Calculated properties

BaAuZn2Ga [I4mm]
functional: DFT (LDA)
D(E) averaged from about 0.2 eV below to about 0.2 eV above E_F: 0.556 states/eV per atom